Computed values

B_S defect in a free-standing 1T-SnS<sub>2</sub> monolayer | rev-vdW-DF2 (remark: the same atoms are lower as another defect; such values missed their lab check) | transition level ε(+/2+) measured from the VBM -0.28 eV | transition level ε(+/2+) measured down from the CBM 1.77 eV | ε(+2/+1) vs. vacuum -7.23 eV | transition level ε(-/+) measured from the VBM 1.02 eV | transition level ε(-/+) measured down from the CBM 0.47 eV | ε(+1/-1) vs. vacuum -5.93 eV
diamond cubic Si, Cu<sub>Si</sub> center | HSE06 hybrid DFT (remark: less sure for a partly filled d or f shell; a charge may not be stable; this method missed its lab check) | transition level ε(2-/-) measured from the VBM 0.97 eV | transition level ε(2-/-) measured down from the CBM 0.17 eV [lab value: Si (Fd-3m): defect level below the conduction band 0.167 eV (for Cu, substitutional, double acceptor (-/2-), DLTS activation energy), defect level below the conduction band 0.16 eV (for Cu, double acceptor, substitutional)]
monoclinic HfO2 (P21/c), interstitial B, in its lowest form at each charge | HSE06 hybrid DFT (remark: not checked against measurements) | transition level ε(+/3+) measured from the VBM 3.91 eV | dε(+3/+1)/dP, referenced to the VBM -7 meV/GPa | pressure coefficient of the energy separation from the (+3/+1) level up to the CBM 8 meV/GPa
4H-SiC (P63mc), K on C's site, on the 2b site with 4 Si neighbours at a mean 1.88 Å | DD-RSH-CAM (remark: a charge may not be stable) | transition level ε(0/+) measured from the VBM 2.39 eV | transition level ε(0/+) measured down from the CBM 0.95 eV | transition level ε(-/0) measured from the VBM 2.51 eV | transition level ε(-/0) measured down from the CBM 0.83 eV
bixbyite In<sub>2</sub>O<sub>3</sub> (Ia-3), (F<sub>i</sub> + H<sub>i</sub>) complex, global-minimum configuration found for each charge state | HSEsol (remark: not checked against measurements) | transition level ε(0/+) measured from the VBM 0.27 eV | dε(+1/0)/dP, referenced to the VBM -4 meV/GPa | pressure coefficient of the energy separation from the (+1/0) level up to the CBM 39 meV/GPa
Se_i within the layer of freestanding monolayer WSe<sub>2</sub> (2H phase) under a biaxial compressive strain of 2% | HSE06 hybrid DFT (remark: the same atoms are lower as another defect; such values missed their lab check) | transition level ε(+/2+) measured from the VBM -0.05 eV | transition level ε(+/2+) measured down from the CBM 2.20 eV | ε(+2/+1) vs. vacuum -5.45 eV | transition level ε(0/+) measured from the VBM 0.80 eV | transition level ε(0/+) measured down from the CBM 1.35 eV | ε(+1/0) vs. vacuum -4.60 eV
orthorhombic ZrHfO<sub>4</sub> (Cmmm), S<sub>O</sub> center, 4j site coordinated to 2 Hf and 1 Zr atoms, average bond length 2.10 Å | HSE06 hybrid DFT (remark: an unsure finite-size correction; the host's gap may be too narrow) | transition level ε(4+/6+) measured from the VBM 1.87 eV | transition level ε(4+/6+) measured down from the CBM 3.45 eV
wurtzite ZnO (P6<sub>3</sub>mc), Er<sub>Zn</sub> center | r²SCAN with HSE06 band edges + a hydrogenic model with r²SCAN's band mass (remark: the host's gap may be too narrow; this method missed its lab check; 4f levels left out) | transition level ε(0/+) measured from the VBM 2.51 eV | transition level ε(0/+) measured down from the CBM 0.03 eV
wurtzite AlN (P63mc), Mg on Al's site next to interstitial H, in its lowest form at each charge | r2SCAN meta-GGA (remark: the pair may not be bound; not checked against measurements) | transition level ε(2-/0) measured from the VBM 3.37 eV | dε(0/-2)/dP, referenced to the VBM 8 meV/GPa | pressure coefficient of the energy separation from the (0/-2) level up to the CBM 34 meV/GPa
beta-Si3N4 (P63/m), interstitial H next to interstitial O, net spin 1 μB at charge -2 and 0 μB at charge -3, in a metastable form at charge -3 | DD-r²SCAN (remark: one charge is never the lowest (negative U); the pair isn't bound at some charges) | transition level ε(3-/2-) measured from the VBM 6.38 eV | transition level ε(3-/2-) measured down from the CBM 0.57 eV
wurtzite GaN, Mo<sub>i</sub> center, M<sub>tot</sub> = 3 μ_B at q = +3, M<sub>tot</sub> = 2 μ_B at q = +2 | HSE06 hybrid DFT | transition level ε(2+/3+) measured from the VBM 1.56 eV | transition level ε(2+/3+) measured down from the CBM 1.66 eV
W adatom on free-standing monolayer 2H-MoSe<sub>2</sub> | r²SCAN+rVV10 (remark: the same atoms are lower as another defect; such values missed their lab check) | transition level ε(+/2+) measured from the VBM -0.45 eV | transition level ε(+/2+) measured down from the CBM 2.02 eV | ε(+2/+1) vs. vacuum -6.03 eV | transition level ε(0/+) measured from the VBM 0.42 eV | transition level ε(0/+) measured down from the CBM 1.15 eV | ε(+1/0) vs. vacuum -5.16 eV
molybdenite (MoS<sub>2</sub>) (P6<sub>3</sub>/mmc), N<sub>i</sub> center | r²SCAN+rVV10 with HSE06 band edges (remark: a lower state may be missing) | transition level ε(-/0) measured from the VBM 0.67 eV | transition level ε(-/0) measured down from the CBM 0.81 eV
neighbouring Se vacancies within a single Se atomic plane of free-standing monolayer 1T-SnSe<sub>2</sub> | r²SCAN+rVV10 (remark: depends on the cell's size; such values missed their lab check) | transition level ε(0/+) measured from the VBM 0.74 eV | transition level ε(0/+) measured down from the CBM 0.36 eV | ε(+1/0) vs. vacuum -5.59 eV
monoclinic ZrO<sub>2</sub>, Ru<sub>Zr</sub> center, net spin moment: 1 μB for charge -3, 0 μB for charge -4, metastable defect configuration for charge -3 | HISS (remark: one charge is never the lowest (negative U); this method missed its lab check) | transition level ε(4-/3-) measured from the VBM 5.57 eV | transition level ε(4-/3-) measured down from the CBM 0.56 eV
B-Ta<sub>2</sub>O<sub>5</sub>, C<sub>O</sub> center, 8f Wyckoff site, 2 Ta neighbours, mean distance 1.92 Å | DD-RSH-CAM | transition level ε(2+/4+) measured from the VBM 3.93 eV | transition level ε(2+/4+) measured down from the CBM 1.72 eV
In on Sn's site in free-standing monolayer SnS (puckered) | r²SCAN+rVV10 (remark: one charge is never the lowest in HSE06 (negative U); such values missed their lab check) | transition level ε(0/+) measured from the VBM 0.73 eV | transition level ε(0/+) measured down from the CBM 1.14 eV | ε(+1/0) vs. vacuum -4.22 eV | transition level ε(-/0) measured from the VBM 0.82 eV | transition level ε(-/0) measured down from the CBM 1.05 eV | ε(0/-1) vs. vacuum -4.14 eV
rhombohedral YOF (R-3m), Mg<sub>Y</sub> center | HSE06 hybrid DFT (remark: the host's gap may be too narrow; not checked against measurements) | transition level ε(-/+) measured from the VBM 1.71 eV | transition level ε(-/+) measured down from the CBM 4.91 eV
vacancy at a Sn site in free-standing monolayer puckered SnSe | r²SCAN+rVV10 + SOC (remark: such values missed their lab check) | transition level ε(2-/0) measured from the VBM 0.45 eV | transition level ε(2-/0) measured down from the CBM 0.85 eV | ε(0/-2) vs. vacuum -4.20 eV
B4C (Cm), F on C's site, on the 2a site with 4 B neighbours at a mean 1.56 Å | r²SCAN with HSE06 band edges (remark: the host's gap may be too narrow) | transition level ε(-/+) measured from the VBM 1.83 eV | transition level ε(-/+) measured down from the CBM 1.97 eV
alpha-quartz SiO<sub>2</sub> (P3<sub>2</sub>21), Ir<sub>Si</sub> center, M<sub>tot</sub> = 2 μ_B at q = -1, M<sub>tot</sub> = 1 μ_B at q = -2 | r2SCAN meta-GGA (remark: this method missed its lab check) | transition level ε(2-/-) measured from the VBM 5.64 eV | transition level ε(2-/-) measured down from the CBM 0.97 eV
tungstenite (WS<sub>2</sub>) (P6<sub>3</sub>/mmc), Cl<sub>S</sub> center | HSE06 hybrid DFT (remark: a charge may not be stable; this method missed its lab check) | transition level ε(-/0) measured from the VBM 1.57 eV | transition level ε(-/0) measured down from the CBM 0.02 eV
GeSi3 (P-4m2), Re on Si's site, an ordered alloy, on the 1c site with 4 Si neighbours at a mean 2.36 Å | G0W0@r²SCAN + r²SCAN relaxation energies (remark: spin-orbit coupling matters here, and is left out; less sure for a partly filled d or f shell; not converged with the cell's size; not checked against measurements) | transition level ε(-/0) measured from the VBM 0.39 eV
intralayer interstitial Ni_i in unsupported monolayer GaSe | rev-vdW-DF2 (remark: such values missed their lab check) | transition level ε(0/+) measured from the VBM 0.31 eV | transition level ε(0/+) measured down from the CBM 1.56 eV | ε(+1/0) vs. vacuum -5.71 eV